Simulation summary

Within r2SCAN+SOC, Zr2Zn2Ag2InAl in P-4m2 is found to have an average volume per atom of 18 A^3/atom.